Within GGA-PBE, As$_2$Mg$_6$PSb (Fmm2) (remark: doubtful: it includes the strain energy of another functional's geometry) is found to have a mixing energy relative to Mg$_3$PAs and Mg$_3$SbAs in the Pm structure of -3.085 meV per atom.